Simulation summary

compound & symmetry & theory & result \\
\hline
CsCuBrF2 & Cmcm & r2SCAN+U & main component V_zz of the EFG tensor at F 12.1 ×10²¹ V/m²; asymmetry parameter of the electric field gradient at F 0.01 \\
Ti4Zn5Al2 intermetallic & P2/m & r²SCAN & main component V_zz of the EFG tensor at Al 1.44 ×10²¹ V/m²; asymmetry parameter of the electric field gradient at Al 0.34; magnitude of e²qQ/h at the Al site 5.09 MHz; max. NQR freq. (Al) 1.49 MHz \\
Li2Sc2ZrSe6 & C2/m & r²SCAN & main component V_zz of the EFG tensor at Li -0.01 ×10²¹ V/m²; asymmetry parameter of the electric field gradient at Li 0.77; magnitude of e²qQ/h at the Li site 0.0097 MHz; max. NQR freq. (Li) 0.0053 MHz; main component V_zz of the EFG tensor at Sc 0.63 ×10²¹ V/m²; asymmetry parameter of the electric field gradient at Sc 0.75 \\
Ba5YSe6 (barium yttrium selenide) & C2/m & r2SCAN+rVV10 & main component V_zz of the EFG tensor at Y 0.21 ×10²¹ V/m²; asymmetry parameter of the electric field gradient at Y 0.51 \\
LiTlThSe3 (lithium thallium thorium selenide) & Cmcm & r2SCAN+rVV10 & main component V_zz of the EFG tensor at Li -0.065 ×10²¹ V/m²; asymmetry parameter of the electric field gradient at Li 0.40; magnitude of e²qQ/h at the Li site 0.063 MHz; max. NQR freq. (Li) 0.032 MHz; main component V_zz of the EFG tensor at Tl 4.52 ×10²¹ V/m²; asymmetry parameter of the electric field gradient at Tl 0.04 \\
Ti3Ta3Pt2 & R32 & r²SCAN & main component V_zz of the EFG tensor at Ti 1.49 ×10²¹ V/m²; asymmetry parameter of the electric field gradient at Ti 0.16; magnitude of e²qQ/h at the Ti site 8.89 MHz; max. NQR freq. (Ti) 1.90 MHz; main component V_zz of the EFG tensor at Ta 24.5 ×10²¹ V/m²; asymmetry parameter of the electric field gradient at Ta 0.03 \\
MnRh14Cu intermetallic & P4/mmm & r²SCAN & main component V_zz of the EFG tensor at Mn -0.51 ×10²¹ V/m²; asymmetry parameter of the electric field gradient at Mn 0.00; magnitude of e²qQ/h at the Mn site 4.04 MHz; max. NQR freq. (Mn) 1.21 MHz; main component V_zz of the EFG tensor at Cu 1.08 ×10²¹ V/m²; asymmetry parameter of the electric field gradient at Cu 0.00 \\
VRh2Cu intermetallic & P4/mmm & r²SCAN & main component V_zz of the EFG tensor at Cu -2.78 ×10²¹ V/m²; asymmetry parameter of the electric field gradient at Cu 0.00; magnitude of e²qQ/h at the Cu site 14.8 MHz; max. NQR freq. (Cu) 7.39 MHz \\